First-principles data

With RPBE//r2SCAN+rVV10, we obtain for the etch step *Ga + *OH + HI(g) → *Ga-I + H2O(g) (HI turning OH into H2O) on GaN(10-10) with all top-layer Ga and N atoms singly terminated by OH and H, respectively (cell area 0.99 nm²) (remark: not checked against measurements; a higher saddle may lie on the way; no saddle was found) a kinetic barrier from the starting point of the reaction pathway of -0.15 eV and a maximum energy increase from any state to any later state along the reaction path, counting desorption of 0.00 eV.